- In4PAsSb2 (C2): revPBE0 (remark: doubtful: it includes the strain energy of another functional's geometry) E − E(P-4m2 ordering) -6.029 meV/atom
- InCuSe2 (No. 46), Ima2-ordered: DFT-HSE06 (remark: doubtful: it includes the strain energy of another functional's geometry) E − E(P-4m2 ordering) 32.31 meV/atom
- ordered NiS0.5Se0.5 (No. 65): SCAN (remark: doubtful: it includes the strain energy of another functional's geometry) E − E(P-4m2 ordering) 28.96 meV/atom
- Al2CoPt2MnTi2 (No. 21), C222-ordered: DFT-r2SCAN (remark: doubtful) E − E(P-4m2 ordering) -0.951 meV/atom